DFT results

According to GW (G0W0@r²SCAN), cubic KTaO3 (start: r²SCAN) has a calculated band gap of 3.89 eV. Experimentally, KTaO3 (Pm-3m) has a band gap of 3.65 eV (cubic perovskite, 77 K, second of two analyses of same data, Faraday effect).
According to HSE06, K4OI2 [I4/mmm] has a calculated band gap of 2.49 eV.
At the HSE06 level, GaSb(BO3)2 [C2] shows a calculated band gap of 5.35 eV.
According to r2SCAN, KMgAsO4 [Pna21] has a calculated band gap of 4.33 eV.